DFT results

| crystal | symmetry | functional | G_VRH [GPa] | E_Hill [GPa] | c11 [GPa] | c12 [GPa] | c44 [GPa] | Poisson's ratio (Hill) |
|---|---|---|---|---|---|---|---|---|
| KLi₂Sb | Fm-3m | PET-OMAD-S (machine-learned potential) | 14.89 | 37.45 | 55.13 | 11.08 | 11.40 | 0.258 |